Calculated properties

## rubidium calcium trichloride (100) in I4/mcm, t_film = 3.7 Å
GGA-PBEsol results
computed smallest direct gap: 4.549 eV